Calculated properties

| compound | symmetry | method | bulk modulus K [GPa] |
|---|---|---|---|
| ScTiInC | P-6m2 | PET-OMat-S (machine-learned potential) | 97 |
| RuGe | Pm3̄m | PET-OMat-S (machine-learned potential) | 200 |